Task: estimate the PBEsol on HSE06 geometries result for the C_i–Sn_Si pair in Si-I (charge +1, spin 1/2, about Cs symmetry, nucleus: Si with 1 C at 1.78 Å and 3 Si at 2.31 to 2.65 Å, 1.78 Å from the atom with the most spin) (remark: sensitive to the k-mesh; rough, as it's sensitive to the k-mesh; the isotropic part lacks core polarization).
Answer: isotropic hyperfine interaction with the ²⁹Si nucleus 7.77 MHz and b(²⁹Si) (A∥ = a + 2b) -0.18 MHz